Simulation summary

## H/Cu(110) with 16.7 H atoms nm⁻² adsorbed on the originally clean surface, 0.72 nm² surface cell
r2SCAN+rVV10 results
remark: a rebuilt layer, which a real surface needn't reach; from a provisional projection
average H–Cu ICOHP of added H bonded to 3 Cu: -1.33 eV
mean ICOBI per H–Cu bond, added H with 3 Cu neighbours: 0.17